Simulation summary

HSE06 on r2SCAN+rVV10 geometries gives a free-standing (100) film of 2 cation layers cut from antipolar orthorhombic (Pbca) ZrO2 (indexed on a 10.1 × 5.3 × 5.1 Å cell, bare) (remark: not checked against measurements; the k-mesh can miss a band edge) an electron affinity (from the bulk band edge, mean of both faces) of 2.58 eV.